Simulation summary

When Hf2MoTc3 in R-3m, #166 is calculated with r2SCAN meta-GGA, the volume is 17.0 Å³ per atom.

When NaCa3Ag2O6 in Cm, #8 is calculated with r²SCAN+rVV10, the density is 4.75 g/cm³, the energy above competing phases is 58 meV/atom, the cohesive energy is 4.51 eV/atom and the states at Fermi level is 0.09 per eV per atom.

When NaBa3SbO6 in R-3c is calculated with HSE06 hybrid DFT, the volume is 16.5 Å³ per atom.

We ran r²SCAN+rVV10 on Rb3CuS2 in R-3c, #167 and found that its density is 3.17 g/cm³, its energy above competing phases is -32 meV/atom and its cohesive energy is 3.19 eV/atom.

We ran HSE06 hybrid DFT on CsOH (cesium hydroxide) in Pnma, #62 and found that its calculated band gap is 5.43 eV.

We ran r²SCAN, Reuss's bound at 300 K on MoZn9 in P-3m1, #164 and found that its Reuss bulk modulus at 300 K by r2SCAN is 103.5 GPa.

We ran r2SCAN meta-GGA on ZrSbAs in P4/nmm, #129 and found that its formation energy is -0.63 eV per atom.

When TaNbTe2I2 in Cm, #8 (gap: HSE06, wavelength: 1064, thickness: 500) is calculated with r²SCAN+rVV10 with independent particles and HSE06's gap (remark: on HSE06's gap), the absorption coefficient at 1064 nm is 30.23 per μm and the limiting solar efficiency of a film 500 nm thick is 29.4 %.

We ran r2SCAN meta-GGA on Li2PrBr3 in R3m and found that its formation energy is -1.62 eV per atom.

When Ba2TaO3N in Immm, #71 is calculated with r²SCAN+rVV10, the volume is 16.0 Å³ per atom.

We ran DFT-LDA on 1T-titanium ditelluride and found that its net magnetic moment is 0.00 μB per atom.

When CsTi2NTe2 in P4/mmm, #123 is calculated with r²SCAN+rVV10, the formation energy is -1.29 eV per atom.